Calculated properties

Task: estimate the r2SCAN result for an O atom (neighbours Zn at 2.05 Å (which has 4 O), In at 2.13 Å (5 O), In at 2.14 Å (5 O), In at 2.24 Å (5 O)) in a-InGaZnO4 cooled at a rate of 270 × 10¹² K/s (quenched sample no. 8, free of defects) (remark: not checked against measurements; a learned potential made the glass).
Answer: initial-state O 1s binding-energy shift (relative to its element's mean in the defect-free film) 0.86 eV